First-principles data

According to ωB97M(2)//PBE0-D3(BJ), the gas-phase reaction PH2(OiPr) → PH + iPrOH (remark: not checked against measurements; the products need a change of spin) has a ΔH‡ (298 K), one step of 262.0 kJ/mol. According to r2SCAN, wurtzite GaN alloyed with Be and Hf at 25% and 25% of the cation sites, respectively (zero stress, one Ga24Be12Hf12N48 special quasirandom structure (SQS), single-domain) (remark: not checked against measurements) has a piezoelectric stress coefficient e33 of 1.84 C m⁻², a piezoelectric stress coefficient e31 of -0.21 C m⁻², a piezoelectric stress coefficient e15 of -0.02 C m⁻² and an effective piezoelectric stress coefficient e31,f of a clamped film of -1.03 C m⁻². At the HSE06 + one-dimensional multiphonon theory level, the H–H complex (H_i–H_i) in monoclinic HfO2 (total magnetization (μB): 0 for q = +2, 1 for q = +1) (remark: one charge is never the lowest (negative U); the pair isn't bound at some charges; from an extrapolated curve; near or past the s-wave limit, so it only shows fast capture; such values missed their lab check badly, and real capture can be far faster) shows an electron-capture cross section of the +2 charge state at 300 K, direct multiphonon process of 1.7e-12 cm², an electron-capture cross section of the +2 charge state at 150 K, direct multiphonon process of 3.2e-12 cm², an electron-capture cross section of the +2 charge state at 450 K, direct multiphonon process of 1.2e-12 cm², a direct multiphonon electron capture coefficient at 300 K for the defect in charge state +2 of 1.6e-05 cm³/s and an Eσ for electron capture near 300 K, initial charge state q = +2 of -0.02 eV. According to r2SCAN ΔSCF on r2SCAN+rVV10 geometries, a C atom (bonded to H and 2 C) of intact adsorbed acetylacetone (enol) on clean MgO(100) (coverage 0.71 × 10¹⁴ cm⁻²) (remark: not checked against measurements; at best metastable, as a reacted form is lower; less sure, as electrons probably drifted into a level that the hole pulls down) has a C 1s binding energy shift relative to C bonded to H and 2 C in gas-phase acetylacetone of -0.16 eV and a final-state (screening) part of the C 1s shift (relative to C bonded to H and 2 C in gaseous Hacac) of -0.95 eV. At the ωB97M-V//ωB97X-D3(BJ) level, gaseous InClBr2 (name: dibromochloroindium) shows an E(cation//cation) − E(cation//neutral) of -0.74 eV and a change in anion energy upon geometry optimization from the neutral structure of -1.25 eV. According to RPBE, Ir self-diffusion along the Σ3 (111)[1-10] symmetric tilt grain boundary in fcc Ir (remark: the same calculation in r2SCAN missed its lab check) has a diffusion barrier of the Ir vacancy along [1-10] of 2.09 eV, a diffusion barrier of the Ir vacancy along [11-2] of 2.09 eV, an activation energy for Ir self-interstitial migration along [1-10] of 0.18 eV and an activation energy for Ir self-interstitial migration along [11-2] of 0.18 eV. At the ωB97M-V//PBE0-D3(BJ) in PySCF level, the gas-phase reaction CH3C(CH3)C(CH3)CH3 → dmbd + H2 (dmbd: 2,3-dimethylbutadiene) (remark: not checked against measurements) shows a molar reaction enthalpy at 298 K of 117.2 kJ/mol. According to transition-state theory on rev-vdW-DF2//r2SCAN+rVV10, the reaction O-AlEt2* + H2O → O-AlEt(OH)* + C2H6 (co-reactant's ligand exchange; following O-H* + AlEt3 → O-AlEt2* + C2H6; the grafted Al is bonded to one O and one OH of the surface) on α-cristobalite SiO2(101) with 4.9 single silanols per nm² (1.63 nm² cell) (remark: r2SCAN+rVV10 missed its lab check on barriers) has a log rate (base 10, s⁻¹ per free site) with the gas at 1 Torr as the initial state, at 200 °C of 4.9, a log rate (base 10, s⁻¹ per free site) with the gas at 1 Torr as the initial state, at 300 °C of 4.3, a log rate (base 10, s⁻¹ per free site) with the gas at 1 Torr as the initial state, at 400 °C of 3.9, a log10 of the rate coefficient in s⁻¹ for crossing the barrier out of the adsorbed state at 100 °C of 5.3, a log10 of the rate coefficient in s⁻¹ for crossing the barrier out of the adsorbed state at 200 °C of 6.7 and a log10 of the rate coefficient in s⁻¹ for crossing the barrier out of the adsorbed state at 300 °C of 7.6. At the transition-state theory on rev-vdW-DF2//r2SCAN+rVV10 (no better than guessing on published processes) level, the initial uptake of MoCl5 after the inhibitor p-toluidine (100 Pa; a layer with a one-molecule gap in each cell wherever it stays) on bare Mo(110) versus amorphous SiO2 with 4.1 OH per nm² (precursor at 10 Pa) (remark: this method missed its lab check on sticking probabilities; first steps on ideal surfaces, not a film's selectivity; one patch of a glass that a learned potential made; the slab has a lower form; this approach missed its lab check on selectivity; uptake on Mo(110) may be too high; uptake on SiO2 may be too low) shows a log10(R_Mo(110)/R_SiO2) for uptake at 250 °C of 2.0, a log10(R_Mo(110)/R_SiO2) for uptake at 400 °C of 2.5 and a log10(R_Mo(110)/R_SiO2) for uptake at 550 °C of 2.8. At the r2SCAN level, the Ru–vacancy complex (RuNi–VNi) in B31 NiSi (at the lowest point of the migration energy curve) (remark: a rival form or path lies close; not checked against measurements) shows an algebraically smallest eigenvalue of Pij, the elastic dipole tensor (positive if the crystal expands) of -2.5 eV, a middle principal value of the elastic dipole tensor Pij (positive = expands the crystal) of 0.7 eV and a largest principal value of the elastic dipole tensor (positive for lattice expansion) of 4.1 eV. According to transition-state theory on r2SCAN+rVV10, the reaction O-H* + Hf(MeCp)2Me2 → O-Hf(MeCp)2Me* + CH4 (Hf(MeCp)2Me2 = dimethylbis(methylcyclopentadienyl)hafnium) on β-Si3N4(0001) with mixed OH/NH termination (6.0 and 6.0 groups per nm², respectively) (in-plane cell area 1.50 nm², pressure of the gas 10 Pa) (remark: not checked against measurements; the slab has a lower form) has an Arrhenius activation energy for desorption of the gaseous product at 250 °C of 0.06 eV, a log10(A_des / s⁻¹) for the gaseous product at 250 °C of 12.8 and a log10 k_des (k_des in s⁻¹) for the gaseous product at 250 °C of 12.2. At the LAK on r2SCAN geometries level, an O atom (bonded to 2 In and 2 Zn; 3.19 Å from the defect) at an O vacancy holding one H (charge -1; as H on metal; the missing O was bonded to 3 In and 1 Zn; nearest metals In at 1.7 Å, In at 2.1 Å, In at 2.5 Å, In at 2.7 Å and Zn at 3.7 Å) in amorphous In-Ga-Zn oxide (In:Ga:Zn = 3:1:2) (remark: such values missed their lab check; a learned potential made the glass; it may ionize in a larger cell; metals trap two of the electrons, and in HSE06 such forms are almost never as stable as charge +1) shows an oxygen-17 quadrupolar coupling C_Q of -1.49 MHz. According to r2SCAN-D4//ωB97X-D3(BJ), the SiH(CF3) + H⁻ channel of DEA to gaseous SiH2(CF3) (remark: not checked against measurements) has a minimum energy thermochemically required for the reaction at 0 K of 2.42 eV. According to transition-state theory on r2SCAN+rVV10, an individual Fe atom on the (111) surface of Cu (remark: this method missed its lab check on barriers; only a scale, as the barrier is under 3 kT) has a hopping rate per path in the easiest direction at 25 °C of 2.6e+11 s⁻¹, a hopping rate per path in the easiest direction at 100 °C of 4e+11 s⁻¹, a hopping rate per path in the easiest direction at 250 °C of 6.5e+11 s⁻¹ and a hopping rate per path in the easiest direction at 400 °C of 8.5e+11 s⁻¹. At the ωB97M-V//ωB97X-D3(BJ) level, the electron-induced loss of a singly charged hydrogen cation from gas-phase SiH2Br2 leaving neutral SiHBr2 and 2 free electrons (remark: not checked against measurements) shows a minimum energy thermochemically required for the reaction at 0 K of 17.27 eV. At the r2SCAN level, a Zn atom (bonded to 4 O; 3.54 Å from the defect) at an O vacancy (charge +2; the missing O was bonded to 2 In and 1 Zn; nearest metals In at 2.0 Å, In at 2.1 Å, Zn at 2.3 Å, Ga at 3.1 Å and Zn at 3.2 Å) in amorphous InGaZnO4 of low density (5.24 g/cm³) (remark: such values missed their lab check; a learned potential made the glass; includes a lasting rearrangement of the glass) shows a C_Q(⁶⁷Zn) of 20.6 MHz and an asymmetry parameter η of the electric field gradient tensor of 0.61.